Computed values

With HSE06 on r²SCAN+rVV10 geometries, we obtain for a free-standing (001) slab of polar orthorhombic (Pca21) Hf0.5Zr0.5O2 with 6 cation layers (alternating hafnium and zirconium planes, polar c axis, 1 H2O taken up for every 26 Å² of each face, faces designated by the polarization as cut) (remark: the same calculation in r2SCAN+rVV10 missed its lab check; the film left that phase as it relaxed, and what it became depends on the search; rough, as the bare film leaves this phase) an average adsorption energy E_ads per H2O molecule, referenced to the clean slab (negative if favourable) of -1.580 eV.
With one-shot HSE06 on r²SCAN+rVV10 orbitals and geometries, we obtain for a free-standing (100) film of 8 cation layers cut from tetragonal (P42/nmc) HfO2 (indexed on a 3.6 × 3.6 × 5.2 Å cell, with 1 HF taken up on each face per 37 Å² cell) (remark: not checked against measurements; it may have no barrier to the lower form; rough, as the bare film leaves this phase; only metastable) an average adsorption energy E_ads per HF molecule, referenced to the clean slab (negative if favourable) of -1.800 eV.
Calculations on a free-standing (001) slab of polar orthorhombic (Pca21) ZrO2 with 3 cation layers (P along c, 1 F⁻ adsorbed on the P+ surface and 1 F substituting for O on the P− surface per 27 Å²) with HSE06 on r²SCAN+rVV10 geometries (remark: not checked against measurements; rough, as the bare film leaves this phase) yield a reaction energy ΔE_r of the bare film with HF, releasing H2O, per pair of charges placed on the faces (negative if exothermic) of -1.098 eV.
Calculations on a (0001)-cut slab of B4 (wurtzite, P63mc) ZnO with 6 cationic layers and vacuum on both sides (2×2 lateral cell of 36 Å², positive face decorated with NH2⁻ and negative face with H⁺, 2 per face per cell) with PBEsol on r²SCAN+rVV10 geometries (remark: not checked against measurements; rough, as the bare film leaves this phase) yield an adsorption energy ΔE_ads of NH3 on the bare slab, normalized per pair of surface charges added (negative if stabilizing) of -2.269 eV.
With LDA on r²SCAN+rVV10 geometries, we obtain for a (0001)-cut slab of B4 (wurtzite, P63mc) GaN with 3 cationic layers and vacuum on both sides (2×2 lateral cell of 35 Å², positive face decorated with OH⁻ and negative face with H⁺, 3 per face per cell) (remark: not checked against measurements; rough, as the bare film leaves this phase) an adsorption energy ΔE_ads of H2O on the bare slab, normalized per pair of surface charges added (negative if stabilizing) of -2.562 eV.
Calculations on a free-standing (001) film of 6 cation layers cut from anatase (I41/amd) TiO2 (2×2 cell, with 3 NH3 taken up on each face per 57 Å² cell) with r²SCAN+rVV10 yield an average adsorption energy E_ads per NH3 molecule, referenced to the clean slab (negative if favourable) of -0.988 eV.